Calculated properties

| Compound | Space group | Case | Theory | Result |
|---|---|---|---|---|
| MgAg3ZnGa(001) surface | #11 | 8.9 Å thick film | PBEsol | computed bandgap 0.00 eV |
| ordered ZrI2.5Cl0.5 | #38 | - | HSE06+D3(BJ) | ΔH_f -1.53 eV atom⁻¹ |